At the r2SCAN-D4//ωB97X-D3(BJ) level, the gas-phase electron–RuOCl collision process yielding the RuCl⁺ fragment ion, a neutral O atom and 2 free electrons (remark: not checked against measurements; a ground state's spin is unsure) shows a 0 K thermochemical threshold energy of 13.25 eV.